First-principles data

- cubic Ti₄Cu₂O [Fd3̄m], Ni atom occupying a Cu lattice site, 1 out of 8: PBEsol+DMFT largest lasting moment of a d shell in the paramagnet 0.438 μB, largest instantaneous moment of a d shell 1.689 μB
- monoclinic AlGa₃NPAs₂ [Cm]: r2SCAN0 energy of mixing from Ga4NPAs2 and Al4NPAs2 in the I-42m structure -1.338 meV/atom
- Ru2CoAl2 [I4/mmm], (001) surface, 14.0 Å film: PET-OMat-S (machine-learned potential) surface energy 1.24 J/m2
- RuIr₂Co, (100)-oriented film, ~8 Å slab cut parallel to {110} of the tetragonal parent structure, with Pt occupying the outermost Ru sites: DFT-HSE06 (remark: doubtful) work function 5.04 eV
- monoclinic Sn₅S₆ [C2/m]: DFT-r2SCAN formation energy -0.45 eV/atom
- natisite-type Na₂TiGeO₅, Ga atom occupying a Ge lattice site, 1 out of 4: DFT-PBEsol substitution energy 1.89 eV
- trigonal Zr₂TiMo₃N₆ [P312], P atom occupying a N lattice site, 1 out of 18: DFT-r2SCAN (remark: doubtful: the cells may differ in a second way, such as a distortion that only some of them made, so their differences needn't come from the stated change) density of states within about 0.4 eV of the Fermi level 0.302 states/eV per atom
- tetragonal Fe₂Pt₉Zn [P4/mmm], neutral Pt monovacancy (site 1 of 4), 48-atom supercell, referenced to the pure elements: DFT-r2SCAN formation energy 1.37 eV
- trigonal TiPt₂S₂Se₄ [P3̄m1], neutral Ti-on-Pt antisite defect, 36-atom supercell, referenced to the pure elements: rVV10 formation energy -1.58 eV
- orthorhombic Ta₂WMo₂ [Fmm2]: DFT-HSE06 theoretical band gap 0.00 eV
- Co2PtNi4 [Imm2], (100) surface, 3.8 Å film: BEEF-vdW work function 4.77 eV
- tetragonal ZrNi₆Al [P4/mmm]: DFT-r2SCAN lattice constant a 3.665 Å, lattice constant c 7.067 Å
- cubic AuSnSb [F4̄3m], neutral interstitial Au, 24-atom supercell, referenced to the pure elements: r2SCAN+D3(BJ) formation energy 0.86 eV
- orthorhombic TaAsTe [Immm], (100) surface plane, d_slab = 5.4 Å: DFT-HSE06 (remark: doubtful: it includes the strain energy of another functional's geometry) surface energy 1.07 J/m2
- anti-CdCl2-type Y₂C, (112̄0) surface plane, d_slab = 10.7 Å: PET-OMAD-S (machine-learned potential) surface energy 1.12 J/m2
- HfPdSi [Pnma], neutral Hf-on-Pd antisite, 24-atom cell, from the pure elements: DFT-PBEsol formation energy 2.02 eV
- TaNb6In [Pm-3], neutral Ta vacancy, 32-atom cell: DFT-r2SCAN density of states within about 0.4 eV of the Fermi level 1.035 states/eV per atom
- LiTl2TiCl6 [P-3m1]: MS-PBEl magnetic moment 0.10 μB/atom
- orthorhombic Hg₂ZnO₃ [Cmc2₁], neutral Zn monovacancy, supercell size: 36 atoms: DFT (LDA) (remark: doubtful: the moment doesn't fit the electron count, so bands are partly filled on this k-mesh) net spin moment of the cell 0.737 μB, largest spin moment on one atom 0.149 μB
- tetragonal ZrVSb [I4/mmm], (001) surface plane, d_slab = 14.3 Å: DFT-PBEsol density of states within about 0.2 eV of the Fermi level 0.761 states/eV per atom
- tetragonal La₄Bi₃Te [I4/mmm], Fe atom occupying a Bi lattice site (site 1 of 2), 1 out of 12: PET-OMat-S (machine-learned potential) substitution energy 3.90 eV
- Ta₄Rh₅, (100)-oriented film, ~8 Å thick ({110} of the parent cubic lattice), outermost Rh replaced by Cu: DFT-HSE06 work function 4.25 eV
- chalcopyrite AgAlS2 [I-42d], V substituting for Al, 1 in 8: DFT-r2SCAN substitution energy 0.87 eV
- orthorhombic Cd₅S₃SeTe [Imm2], (010) surface plane, d_slab = 4.3 Å: HISS theoretical smallest direct gap 2.654 eV